Calculated properties

* zinc-blende lanthanum nitride: DFT (PBEsol) calculated band gap 1.07 eV